clean W(110), reaction MoOCl4 → MoOCl3* + Cl* at a full inhibitor layer of acetic acid (bound by AcOH → C2H3O2* + ½ H2; 7.4 per nm²), 1.48 nm² surface unit cell | optB88-vdW//r2SCAN+rVV10 (remark: not checked against measurements; the inhibitors move aside, over an unknown barrier; the top may be a constrained point on the way into the layer) | transition-state energy relative to the separated reactants 0.63 eV
methyl-terminated amorphous SiO2 with residual OH (2.8 Si-CH3 and 1.4 OH per nm²), a model of SiOCH, reaction [C10H22Si]H* + RuO4 → [C10H22Si]ORuO2(OH)* at a full inhibitor layer of (dimethylamino)dimethyl(octyl)silane (bound by SiMe2(nOct)(NMe2) + H* → SiC10H23* + C2H7N; 0.7 per nm²), 1.45 nm² surface unit cell | rev-vdW-DF2//r2SCAN+rVV10 (remark: not checked against measurements; one patch of a glass that a learned potential made; the slab may have a lower form) | transition-state energy relative to the separated reactants 0.61 eV | ETS − EIS, with the adsorbed state as initial state (IS) 0.95 eV | adsorbed-product state energy with respect to the isolated reactants -0.63 eV
bare Cu(111), reaction Hf(NMe2)4 → Hf(NMe2)3* + NMe2* (Hf(NMe2)4 = tetrakis(dimethylamido)hafnium) at a full inhibitor layer of hexafluoroacetylacetone (enol) (bound by Hhfac → C5HO2F6* + ½ H2; 2.7 per nm²), 1.48 nm² cell | rev-vdW-DF2//r2SCAN+rVV10 (remark: not checked against measurements; from a constrained structure, not a true saddle; the inhibitors move aside, over an unknown barrier) | transition-state energy relative to the separated reactants 1.64 eV | ETS − EIS, with the adsorbed state as initial state (IS) 2.14 eV
amorphous Si3N4 with surface densities of 4.3 NH2 and 4.3 NH per nm², reaction N-H* + HfCp(NMe2)3 → N-Hf(C5H5)(NMe2)2* + HNMe2 (HfCp(NMe2)3 = (cyclopentadienyl)tris(dimethylamido)hafnium) at a full inhibitor layer of pivalic acid (bound by tBuCOOH + NH2* → C5H9O2* + NH3; 3.4 per nm²), 1.16 nm² surface unit cell | rev-vdW-DF2//r2SCAN+rVV10 (remark: not checked against measurements; from a constrained structure, not a true saddle; its edge-sharing tetrahedra may be unusually reactive; one patch of a glass that a learned potential made; the slab has a lower form) | transition-state energy relative to the separated reactants 9.89 eV | ETS − EIS, with the adsorbed state as initial state (IS) 10.56 eV | change in transition-state energy due to the inhibitor (inhibited − uninhibited, most favorable site on each) 10.19 eV